Simulation summary

Formula; System; Method; Remark; Estimated kinetic energy of outward center-of-mass motion of escaped SiF for a recoil of 10.1 eV [eV]
Si(110):H (1 H per top Si) after H → F exchange at 0.8 sites/nm²; recoil ejection of SiF from the surface, outward momentum normal to the surface imparted to the entire SiF moiety, attached via 3 Si–Si bonds with its Si lying 1.31 Å beneath the topmost atom, 1.25 nm² simulation cell, 0 K; r²SCAN molecular dynamics; not checked against measurements; 0.49